Crystal, Symmetry, System, Functional, Remark, Result
NaIr2, Fd-3m, -, PBEsol, -, DOS near EF (about ±0.2 eV) 1.751 states/eV per atom; VRH shear modulus G 30.01 GPa; Hill Young's modulus EH 85.11 GPa; c11 185.5 GPa; c12 166.3 GPa; c44 61.18 GPa
barium digermanide (BaGe2), R-3m, -, PBEsol, -, DOS near EF (about ±0.2 eV) 0.235 states/eV per atom; ⟨vF⟩ 4.062 10⁵ m/s; intraband plasma frequency ωp (E ∥ c) 2.237 eV; c-axis resistivity–mean free path product 51.28 10⁻¹⁶ Ω m²
Ti5S4, I4/m, -, r2SCAN, -, DOS near EF (about ±0.2 eV) 0.779 states/eV per atom
Ca2Au, Cmce, +1% uniaxial strain along [100], r2SCAN, -, DOS near EF (about ±0.2 eV) 0.743 states/eV per atom
TiCr2, Fd-3m, "(001) biaxial strain, ε = -1.5%", revTPSS, -, DOS near EF (about ±0.2 eV) 0.533 states/eV per atom; energy difference ΔE with respect to the unstrained lattice 6.247 meV/atom; mean biaxial stress (tension positive) -4.792 GPa
Ti3Pt2CoAl3, P-62m, -, PBEsol+SOC, -, DOS near EF (about ±0.2 eV) 0.578 states/eV per atom
KSr3Zn2, P4mm, -, SCAN, -, DOS near EF (about ±0.2 eV) 0.860 states/eV per atom
YSi2, P6/mmm, "+1.6% uniaxial strain along [0001], other dimensions held", TPSS, -, DOS near EF (about ±0.2 eV) 0.570 states/eV per atom; ⟨vF⟩ 7.173 10⁵ m/s
LaIrGe2Sn, I4mm, -, r2SCAN, -, DOS near EF (about ±0.2 eV) 0.340 states/eV per atom
La2PdCuGe2, P-6m2, on the lattice of La2NiCuGe2, SOGGA, -, DOS near EF (about ±0.2 eV) 0.470 states/eV per atom
B2 CoGa, Pm-3m, uniaxially strained by +2% along [001], LAK, "doubtful: the average over energy may be far from the value at the Fermi level itself, and can even change the other way", DOS near EF (about ±0.2 eV) 0.576 states/eV per atom; ⟨vF⟩ 2.504 10⁵ m/s
MgPtCuTl, F-43m, -, HSE06, -, DOS near EF (about ±0.2 eV) 0.250 states/eV per atom; ⟨vF⟩ 13.43 10⁵ m/s; VRH shear modulus G 20.64 GPa; Hill Young's modulus EH 58.20 GPa; c11 112.1 GPa; c12 105.6 GPa